First-principles data

PBE0-D3(BJ)//ωB97X-D3(BJ) run on gaseous TaEtCl2, name: dichloro(ethyl)tantalum (remark: not checked against measurements; a ground state's spin is unsure) finished: IP_vert = 7.35 eV, adiabatic IE with rearrangement upon ionization = 6.60 eV, vertical electron affinity EA_v = 0.84 eV, electron affinity (adiabatic) = 0.93 eV, VDE of the anion = 1.13 eV
B2GP-PLYP-D3(BJ)//ωB97X-D3(BJ) run on gaseous MoH2F, name: fluorodihydridomolybdenum (remark: not checked against measurements) finished: IP_vert = 9.10 eV, adiabatic IE with rearrangement upon ionization = 8.08 eV, vertical electron affinity EA_v = 0.62 eV, electron affinity (adiabatic) = 1.39 eV, VDE of the anion = 2.06 eV
r²SCAN-D4//ωB97X-D3(BJ) run on gaseous Se(SiH3)2, name: bis(silyl)selenium (remark: not checked against measurements) finished: IP_vert = 9.06 eV, adiabatic ionization energy = 8.75 eV
CCSD(T)//ωB97X-D3(BJ) run on gaseous La(NH2)3, name: triamidolanthanum (remark: not checked against measurements) finished: IP_vert = 8.34 eV, adiabatic ionization energy = 7.67 eV, electron affinity (adiabatic) = 0.32 eV, VDE of the anion = 0.48 eV
ωB97M-V//ωB97X-D3(BJ) run on gaseous Rh(MeCp)(C4H6), name: (butadiene)(methylcyclopentadienyl)rhodium (remark: not checked against measurements) finished: IP_vert = 7.19 eV, adiabatic ionization energy = 6.66 eV
ωB97M-V//ωB97X-D3(BJ) run on gaseous CClBrI, name: bromochloroiodomethyl radical (remark: not checked against measurements) finished: IP_vert = 7.97 eV, vertical electron affinity EA_v = 1.09 eV, electron affinity (adiabatic) = 2.23 eV, VDE of the anion = 3.17 eV
r²SCAN-D4//ωB97X-D3(BJ) run on gaseous Mo(CO)(N2), name: carbonyl(dinitrogen)molybdenum (remark: a ground state's spin is unsure) finished: IP_vert = 6.94 eV
B2GP-PLYP-D3(BJ)//ωB97X-D3(BJ) run on gaseous AlH(OMe)2, name: hydridodimethoxoaluminium (remark: not checked against measurements) finished: IP_vert = 10.33 eV, adiabatic ionization energy = 9.82 eV
B2GP-PLYP-D3(BJ)//ωB97X-D3(BJ) run on gaseous GeFI2, name: fluorodiiodogermyl radical (remark: not checked against measurements) finished: IP_vert = 8.76 eV, adiabatic ionization energy = 8.01 eV, electron affinity (adiabatic) = 3.72 eV
ωB97M-V//ωB97X-D3(BJ) run on gaseous SnCl2(OEt), name: dichloro(ethoxo)tin (remark: not checked against measurements) finished: IP_vert = 9.14 eV, vertical electron affinity EA_v = 2.92 eV, electron affinity (adiabatic) = 3.82 eV, VDE of the anion = 4.42 eV
ωB97M-V//ωB97X-D3(BJ) run on gaseous Ga(iPr), name: isopropylgallium finished: IP_vert = 7.36 eV
ωB97M-V//ωB97X-D3(BJ) run on gaseous Cu(CO)3, name: tricarbonylcopper (remark: not checked against measurements) finished: IP_vert = 6.04 eV, adiabatic ionization energy = 5.84 eV, vertical electron affinity EA_v = 0.66 eV, electron affinity (adiabatic) = 0.76 eV, VDE of the anion = 0.86 eV
ωB97M-V//ωB97X-D3(BJ) run on gaseous SnMe2(NH2), name: amidodimethyltin (remark: not checked against measurements) finished: IP_vert = 7.11 eV, adiabatic ionization energy = 6.18 eV, vertical electron affinity EA_v = 0.95 eV, electron affinity (adiabatic) = 1.63 eV, VDE of the anion = 2.20 eV
B2GP-PLYP-D3(BJ)//ωB97X-D3(BJ) run on gaseous CF3CHO, name: trifluoroacetaldehyde finished: IP_vert = 11.69 eV, adiabatic ionization energy = 11.12 eV, electron affinity (adiabatic) = 0.46 eV
r²SCAN-D4//ωB97X-D3(BJ) run on gaseous PMe2(iPr), name: isopropyldimethylphosphine (remark: this method's mean absolute error is over its lab check's limit) finished: IP_vert = 8.11 eV
ωB97M-V//ωB97X-D3(BJ) run on gaseous W(CO)4(NH3), name: amminetetracarbonyltungsten (remark: not checked against measurements) finished: IP_vert = 7.29 eV, vertical electron affinity EA_v = 0.91 eV, electron affinity (adiabatic) = 1.16 eV, VDE of the anion = 1.51 eV
r²SCAN-D4//ωB97X-D3(BJ) run on gaseous TiCp2Cl, name: chlorobis(cyclopentadienyl)titanium (remark: not checked against measurements) finished: IP_vert = 6.64 eV, adiabatic ionization energy = 6.65 eV, vertical electron affinity EA_v = 0.46 eV, electron affinity (adiabatic) = 0.76 eV, VDE of the anion = 0.91 eV
PBE0-D3(BJ)//ωB97X-D3(BJ) run on gaseous ZnEt(iPr), name: ethyl(isopropyl)zinc finished: IP_vert = 8.12 eV
CCSD(T)//ωB97X-D3(BJ) run on gaseous Te(SiMe3), name: (trimethylsilyl)tellurium (remark: not checked against measurements) finished: IP_vert = 8.17 eV, adiabatic ionization energy = 7.94 eV, vertical electron affinity EA_v = 2.07 eV, electron affinity (adiabatic) = 2.23 eV, VDE of the anion = 2.40 eV
CCSD(T)//ωB97X-D3(BJ) run on gaseous WF3, name: tungsten trifluoride (remark: not checked against measurements; a ground state's spin is unsure) finished: IP_vert = 9.04 eV, vertical electron affinity EA_v = 1.27 eV, electron affinity (adiabatic) = 1.31 eV
PBE0-D3(BJ)//ωB97X-D3(BJ) run on gaseous BMe2(OSiH3), name: dimethyl(siloxy)borane (remark: not checked against measurements) finished: IP_vert = 10.06 eV, adiabatic ionization energy = 9.26 eV
PBE0-D3(BJ)//ωB97X-D3(BJ) run on gaseous AsI2, name: arsenic diiodide (remark: not checked against measurements) finished: IP_vert = 8.06 eV, adiabatic ionization energy = 8.05 eV
CCSD(T)//ωB97X-D3(BJ) run on gaseous SnH(NH2)3, name: triamidohydridotin (remark: not checked against measurements) finished: IP_vert = 9.15 eV, adiabatic ionization energy = 8.51 eV
ωB97M-V//ωB97X-D3(BJ) run on gaseous AlCl3(PMe3), name: trichloro(trimethylphosphine)aluminium (remark: not checked against measurements) finished: IP_vert = 10.04 eV, adiabatic ionization energy = 9.11 eV